Formula, System, Theory, Remark, Electric quadrupole coupling constant C_Q of the ²H nucleus [MHz], EFG asymmetry parameter η
a-GaZnO (Ga:Zn = 1:2), "H atom (of a hydroxyl; nearest O at 0.974 and 2.06 Å; its O has Zn at 2.00 Å (which has 5 O), Zn at 2.03 Å (4 O)) at interstitial H (charge -1; as a hydroxyl; nearest metals Zn at 2.4 Å, Zn at 2.4 Å, Zn at 2.7 Å, Zn at 2.9 Å and Ga at 3.3 Å)", HSE06 on r2SCAN geometries, "such values missed their lab check, which had only other elements; a learned potential made the glass; metals trap two of the electrons, and in HSE06 such forms are almost never as stable as charge +1; includes a lasting rearrangement of the glass", 0.272, 0.10
amorphous In-Ga-Zn-O (In:Ga:Zn = 3:2:1), "H atom (of a hydroxyl; nearest O at 0.975 and 1.93 Å; its O has Ga at 1.97 Å (which has 5 O), In at 2.22 Å (6 O), In at 2.47 Å (6 O)) at interstitial H (charge +1; as a hydroxyl; nearest metals Ga at 2.4 Å, In at 2.6 Å, Ga at 2.7 Å, Ga at 2.7 Å and In at 3.2 Å)", r2SCAN, "such values missed their lab check, which had only other elements; a learned potential made the glass", 0.265, 0.09
amorphous In-Ga-Zn-O (In:Ga:Zn = 1:1:4), "H atom (of a hydroxyl; nearest O at 1.008 and 1.69 Å; its O has Ga at 1.92 Å (which has 5 O), Zn at 2.00 Å (4 O), In at 2.35 Å (6 O)) at interstitial H (charge +1; as a hydroxyl; nearest metals Zn at 2.4 Å, Ga at 2.4 Å, Zn at 2.6 Å, In at 2.7 Å and Ga at 2.8 Å)", HSE06 on r2SCAN geometries, "such values missed their lab check, which had only other elements; a learned potential made the glass; includes a lasting rearrangement of the glass", 0.179, 0.09
amorphous Ga-Zn oxide (Ga:Zn = 5:1), "H atom (of a hydroxyl; nearest O at 0.993 and 1.68 Å; its O has Ga at 1.92 Å (which has 4 O), Ga at 1.95 Å (5 O)) at interstitial H (charge +1; as a hydroxyl; nearest metals Ga at 2.3 Å, Ga at 2.4 Å, Ga at 2.7 Å, Ga at 2.9 Å and Ga at 3.0 Å)", HSE06 on r2SCAN geometries, "such values missed their lab check, which had only other elements; a learned potential made the glass", 0.210, 0.11
amorphous In-Ga-Zn-O (In:Ga:Zn = 10:1:1), "H atom (neighbours Zn at 1.85 Å (which has 5 O), Ga at 1.97 Å (4 O), In at 2.08 Å (5 O); nearest O at 2.44 and 2.48 Å) at interstitial H (charge -1; as H on metal; nearest metals Zn at 1.9 Å, Ga at 2.0 Å, In at 2.1 Å, In at 3.1 Å and In at 3.1 Å)", LAK on r2SCAN geometries, "such values missed their lab check, which had only other elements; a learned potential made the glass; usually not the lowest form at this charge; the sign means little, as η is near 1", -0.021, 0.93
amorphous In-Ga-Zn-O (In:Ga:Zn = 2:3:1), "H atom (of a hydroxyl; nearest O at 0.982 and 1.91 Å; its O has Ga at 1.95 Å (which has 5 O), In at 2.18 Å (6 O), In at 2.51 Å (5 O)) at interstitial H (charge -1; as a hydroxyl; nearest metals Ga at 2.5 Å, In at 2.6 Å, In at 2.7 Å, In at 3.0 Å and In at 3.2 Å)", LAK on r2SCAN geometries, "such values missed their lab check, which had only other elements; a learned potential made the glass; it may ionize in a larger cell; metals trap two of the electrons, and in HSE06 such forms are almost never as stable as charge +1", 0.242, 0.09
amorphous In-Zn oxide (In:Zn = 2:1), "H atom (neighbours Zn at 1.97 Å (which has 5 O), In at 1.98 Å (5 O), Zn at 2.03 Å (4 O); nearest O at 2.47 and 2.54 Å) at interstitial H (charge -1; as H on metal; nearest metals Zn at 2.0 Å, In at 2.0 Å, Zn at 2.0 Å, Zn at 2.3 Å and Zn at 3.1 Å)", HSE06 on r2SCAN geometries, "such values missed their lab check, which had only other elements; a learned potential made the glass; it may ionize in a larger cell; usually not the lowest form at this charge", -0.030, 0.52
amorphous In-Ga-Zn-O (In:Ga:Zn = 1:4:1), "H atom (neighbours In at 1.75 Å (which has 5 O); nearest O at 2.40 and 2.48 Å) at interstitial H (charge -1; as H on metal; nearest metals In at 1.7 Å, Ga at 2.6 Å, In at 2.7 Å, Ga at 2.8 Å and Zn at 2.8 Å)", HSE06 on r2SCAN geometries, "such values missed their lab check, which had only other elements; a learned potential made the glass; usually not the lowest form at this charge", 0.058, 0.10
a-GaZnO (Ga:Zn = 2:1), "H atom (neighbours Ga at 1.54 Å (which has 3 O), Zn at 2.16 Å (4 O); nearest O at 2.37 and 2.79 Å) at interstitial H (charge -1; as H on metal; nearest metals Ga at 1.5 Å, Zn at 2.2 Å, Ga at 2.7 Å, Ga at 3.2 Å and Zn at 3.7 Å)", LAK on r2SCAN geometries, "such values missed their lab check, which had only other elements; a learned potential made the glass; usually not the lowest form at this charge", 0.083, 0.10
a-InGaZnO4 model prepared by cooling at 3 K/ps, "H atom (neighbours In at 1.78 Å (which has 4 O); nearest O at 2.49 and 2.50 Å) at interstitial H (charge -1; as H on metal; nearest metals In at 1.8 Å, Zn at 2.5 Å, Ga at 2.9 Å, In at 3.1 Å and Ga at 3.1 Å)", r2SCAN, "such values missed their lab check, which had only other elements; a learned potential made the glass; usually not the lowest form at this charge; includes a lasting rearrangement of the glass", 0.053, 0.08
amorphous In-Ga-Zn-O (In:Ga:Zn = 2:1:3), "H atom (neighbours In at 1.95 Å (which has 5 O), In at 1.98 Å (5 O); nearest O at 2.59 and 2.63 Å) at an O vacancy holding one H (charge +1; as H on metal; the missing O was bonded to 3 In and 1 Zn; nearest metals In at 2.0 Å, In at 2.1 Å, Zn at 2.5 Å, In at 2.6 Å and Zn at 3.2 Å)", HSE06 on r2SCAN geometries, "such values missed their lab check, which had only other elements; a learned potential made the glass", 0.057, 0.07
a-InGaO (In:Ga = 1:2), "H atom (of a hydroxyl; nearest O at 0.984 and 1.72 Å; its O has Ga at 1.94 Å (which has 4 O), In at 2.13 Å (6 O)) at interstitial H (charge -1; as a hydroxyl; nearest metals Ga at 2.5 Å, In at 2.6 Å, Ga at 2.8 Å, In at 2.9 Å and Ga at 2.9 Å)", r2SCAN, "such values missed their lab check, which had only other elements; a learned potential made the glass; metals trap two of the electrons, and in HSE06 such forms are almost never as stable as charge +1; includes a lasting rearrangement of the glass", 0.230, 0.10